Calculated properties

compound & space group & system & method & result \\
\hline
MgPb4S4Se & Imm2 & (100) surface, 6.1 Å film & r²SCAN & work function φ 4.16 eV \\
VTaO4 & I41md & Hf substituting for Ta, 1 in 6 & revM11 & total magnetization of the cell 11 Bohr magnetons; maximum site-projected spin moment 1.888 Bohr magnetons \\
cubic Sc2PdAg & Fm-3m & neutral Pd monovacancy, 32-atom cell & HSE06 & density of states within about 0.4 eV of the Fermi energy 0.582 states/eV per atom \\
rhombohedral LaYGeSe & R3m & - & r2SCAN+SOC & density of states within about 0.4 eV of the Fermi energy 0.259 states/eV per atom \\
Sc2GaAl3N6 & P4mm & Co substituting for Al (site 3 of 3), 1 in 12 & r²SCAN & lattice constant a 3.017 Å; unit-cell edge length c 12.65 Å; ⟨d_NN⟩ (dopant site, 6-fold coordination) 2.112 Å; per-atom volume change ΔV/V_0 -0.310 % \\
tetragonal Pt4Ni4Ga & I4/mmm & - & HSE06 & magnetic moment per atom 0.48 Bohr magnetons per atom \\
trigonal V3CrAl2C2 & P3m1 & (11-20) surface, 7.2 Å film & HSE06 & work function φ 3.73 eV \\
cubic Ti3Ir & Fm-3m & (110) surface, 11.0 Å film & PBEsol & work function φ 4.34 eV \\
ramsdellite titanium(IV) oxide & Pnma & Ag at the Ti position, 1 in 8 & r²SCAN & theoretical E_LUMO − E_HOMO 0.400 eV \\
orthorhombic IrPt3B8 & Fmm2 & - & r²SCAN & E_form 0.13 eV/atom \\
tetragonal Cu4ZrS4 & I-42m & - & LDA & theoretical direct gap E_g,dir 1.858 eV \\
tetragonal Ta8Zn & I4/mmm & - & PBEsol & density of states within about 0.4 eV of the Fermi energy 0.931 states/eV per atom \\